First-principles data

At the LAK level, KYO2 (R-3m) shows a ΔHf of -3.0 eV/atom.
At the r²SCAN level, K₂Si₂O₅ (#72) shows a surface energy weighted by Wulff facet area fractions of 0.57 J/m², a largest {hkl} Wulff area fraction of 54 %, a flatness of the equilibrium crystal shape of 1.05, an elongation of the equilibrium crystal shape of 2.49, a sphericity of the Wulff shape of 0.82 and an energy of formation for a particle 5 nanometres in size of -2.613 eV/atom.
At the r2SCAN+rVV10 level, TlAgHg₂S₄ (#31) shows an atomic volume of 25 Å³/atom.
At the r²SCAN level, the (10-11) surface of AcSn3 (P63/mmc) shows a work function Φ of 3.9 eV.
According to r2SCAN+rVV10, Cs₂GeCl₄ (#12) has a net spin moment of 0.0 μB per atom.
At the r2SCAN+rVV10 level, Li₂Te (#62) shows a ΔHf of -1.1 eV/atom. Experimentally, Li2Te (Fm-3m) has a formation enthalpy of -85 kcal/mol (298 K).
At the r²SCAN level, Cs5Nb12O32 (Cm) shows a theoretical density of 4.62 g/cc, a ΔE vs. competing phases of 30 meV atom⁻¹, an atomisation energy per atom of 6.32 eV/atom and an electronic DOS g(EF) of 0.10 per eV per atom.
At the r2SCAN+rVV10 level, KCoGa₅ (#63) shows a theoretical density of 5.00 g/cc, an atomisation energy per atom of 3.09 eV/atom and an electronic DOS g(EF) of 0.387 per eV per atom.
According to r²SCAN, DyOF (211) (#216) has a surface formation energy of 1.3 J/m².
At the r²SCAN level, Mg₇H₁₂F₂ (#14) shows an atomic volume of 10 Å³/atom.
According to RPBE, ZrCo₂Ge₂ (001) (#139) has an adsorption energy of atomic nitrogen at the GGA-RPBE level of -0.51 eV.
At the r²SCAN level, Ba4Sc2Hf2O11 (I4/mmm) shows a G of 73 GPa and a Young's modulus of 187 GPa.
According to r2SCAN+rVV10, tetragonal PtS (101) has a surface formation energy of 1.1 J/m².
At the r²SCAN level, NbV₇S₁₄ (#147) shows an atomic volume of 18 Å³/atom.
According to r2SCAN+U+rVV10, Cs₂La₂Ti₃O₁₀ (100) (#15) has an ionization potential (IP) of 3.1 eV.
At the r2SCAN+rVV10 level, Ba₃Ag₂O₄Br₂ (#139) shows a surface energy weighted by Wulff facet area fractions of 0.47 J/m², a largest {hkl} Wulff area fraction of 62 %, a flatness of the equilibrium crystal shape of 3.42, an elongation of the equilibrium crystal shape of 1, a sphericity of the Wulff shape of 0.73 and an energy of formation for a particle 5 nanometres in size of -1.861 eV/atom.
At the r²SCAN level, Ca₂Th₂Ge₃ (#199) shows a net spin moment of 0.0 μB per atom.
According to r²SCAN, Zr₂TaGa (#225) has a ΔHf of -0.1 eV/atom.
At the r2SCAN+rVV10 level, K₅Bi₄SbSe₂S₈ (#166) shows an atomic volume of 27 Å³/atom.
At the r²SCAN level, ordered Ba₀.₂₅Ca₁.₇₅NBr (#160) shows an electronic dielectric permittivity εel (r2SCAN meta-GGA) of 4.62.
At the r²SCAN level, MgZr2O5 (C2/c) shows a computed band-gap energy of 4.8 eV.
At the r²SCAN level, Li₅IrSn₂ (#115) shows a ΔHf of -0.4 eV/atom.
According to r²SCAN, TiZnGa₂ (#131) has a G of 78 GPa and a Young's modulus of 191 GPa.
According to r²SCAN, NaTa₃N₄ (011̄1) (#164) has a work function Φ of 3.2 eV.